Q: What does HSE06-D3(BJ)//r2SCAN+rVV10 give for the reaction Sb2(g) → Sb2* (adsorption of a growth species) on clean InP(001)-2×4 with mixed dimers (2.77 nm² cell) (remark: a bond of the slab itself opens; its k-points omit Γ, so the gap may be too wide)?
A: The calculated E$_g$ of the thin slab (surface states included) before adsorption is 1.68 eV, the highest occupied level of the slab before adsorption, relative to vacuum is -4.76 eV, the vacuum-aligned LUMO of the slab without the adsorbate is -3.08 eV, the calculated slab band gap with the molecule adsorbed is 1.42 eV, the highest occupied state of the adsorbate-covered slab, with respect to vacuum is -4.68 eV and the lowest unoccupied state of the adsorbate-covered slab, relative to E$_{vac}$ is -3.25 eV.